According to DFT (PBEsol), AgScV2O6 [P4/mmm, #123] has a heat of formation of -2.18 eV atom⁻¹.

According to DFT (PBEsol), LaY3O6 [R-3, #148] (12% unlike-species pairs, R3 ordering) has a heat of formation of -3.57 eV atom⁻¹.

According to DFT (PBEsol), Ga3Al3Sb2N4 [Cm, #8] has a heat of formation of -0.47 eV atom⁻¹.

According to PBEsol+SOC, rock-salt ScN [Fm-3m, #225] (remark: doubtful: it includes the strain energy of another functional's geometry) has a heat of formation of -2.09 eV atom⁻¹. Experimentally, it has a formation enthalpy of -313.8 kJ/mol (298.15 K).

According to DFT (PBE), In4P2AsSb [C2, #5] has a heat of formation of -0.18 eV atom⁻¹.

At the rVV10 level, WSnS3Te [P2_1/m, #11] shows a heat of formation of -0.32 eV atom⁻¹.

At the DFT (PBEsol) level, Hf2Ga6C [Fm-3m, #225] shows a heat of formation of 0.17 eV atom⁻¹.

According to DFT (PBE), C2Ge5Si5 [P3m1, #156] has a heat of formation of 0.35 eV atom⁻¹.

At the PBE+D3(BJ) level, WSTe [P-6m2, #187] shows a heat of formation of -0.43 eV atom⁻¹.

According to MACE-MPA-0 (machine-learned potential), CaPbTi2O6 [P4/mmm, #123] has a heat of formation of -2.84 eV atom⁻¹.

According to vdW-DF, La2Cu2ZnSn [Pc, #7] (remark: doubtful: it includes the strain energy of another functional's geometry) has a heat of formation of -0.30 eV atom⁻¹.

According to DFT (PBE), TaW3O8 [Pmmm, #47] has a heat of formation of -2.01 eV atom⁻¹.